DFT results

Crystal & Symmetry & Functional & Mean interatomic distance between strontium and its 4 nearest neighbouring atoms [angstrom] \\
\hline
RuSr4N4 & C2/c, No. 15 & r2SCAN meta-GGA & 2.650 \\